Q: What does GGA-PBEsol give for As2 Ca1 (#11)?
A: The bulk modulus is 51 GPa.